First-principles data

r2SCAN predicts that La2Mg16Rh (R3m, no. 160) has a La 5d electron count per atom (filled states) of 2.9, an E_F-referenced center of mass of the occupied La 5d partial DOS of -1.26 eV, a La 4f electron count per atom (filled states) of 0.1, an E_F-referenced center of mass of the occupied La 4f partial DOS of -1.00 eV, a Rh 4d electron count per atom (filled states) of 8.8 and an E_F-referenced center of mass of the occupied Rh 4d partial DOS of -1.79 eV.

r²SCAN + spin-orbit coupling gives La2GeS5 (P21/c, no. 14) a r2SCAN-calculated gap including spin-orbit effects of 2.40 eV.

r2SCAN gives ScHfSe3 (C2/m, no. 12) a width of the photon-energy range with hyperbolic dispersion of 0.25 eV and an average imaginary part of the interband relative permittivity (800–2500 nm) of 3.2.

r²SCAN shifted to the HSE06 gap gives KRaSiO3(OH) (P21, no. 4) a direct absorption edge (α = 1 μm⁻¹) of 6.15 eV, a calculated E_onset − E_g of 0.76 eV, a direct absorption edge (α = 10 μm⁻¹) of 7.08 eV, an optical absorption coefficient for vertical transitions at a wavelength of 589 nm of 0.00 per μm and a limiting efficiency of a 0.5-micrometre-thick solar cell based on the direct absorption spectrum of 0.0 %.

r2SCAN gives C9H6OS (Pc, no. 7) a r²SCAN bandgap excluding SOC of 2.89 eV.

r2SCAN predicts that BaAu4Sn12 (Im-3, no. 204) has a K_0 of 67 GPa.

r²SCAN+rVV10 gives C6H12O6 (P21, no. 4) a hole mass along an axis tilted 7° from [10−1] of 3.7 m0 and a hole mass along an axis tilted 13° from [101] of 4.7 m0.

r2SCAN predicts that Pa9O2N14 (P-3, no. 147) has a distance between the nearest protactinium and nitrogen atoms of 2.24 angstrom and a distance between the nearest protactinium and oxygen atoms of 2.30 angstrom.

r²SCAN+rVV10 gives Rb2MgNp2Se6 (C2/m, no. 12) a Se 4p-band center vs. VBM (occupied states) of -1.54 eV.

r2SCAN gives CaSn3S4 (Cmmm) (remark: metallic, and in good metals electrons carry most of the heat) a K/G of 1.83, a v_l of 4.80 km/s, a transverse sound velocity of 2.70 km/s, a mean sound velocity v_m of 3.00 km/s, a Debye temperature (Θ_D) of 308 K and a minimum lattice contribution to the thermal conductivity of 0.67 W m-1 K-1.

r²SCAN+rVV10 gives La6As2PS3 (C2/m) an E_F-referenced center of mass of the occupied As 4p partial DOS of -2.52 eV, a P 3p electron count per atom (filled states) of 3.8, an E_F-referenced center of mass of the occupied P 3p partial DOS of -2.61 eV, a S 3p electron count per atom (filled states) of 4.6 and an E_F-referenced center of mass of the occupied S 3p partial DOS of -4.45 eV.

r²SCAN+rVV10 gives Ir(HF2)F4 (C2/m) a mean Ir spin moment together with the spin it induces in its surroundings of 2 μB.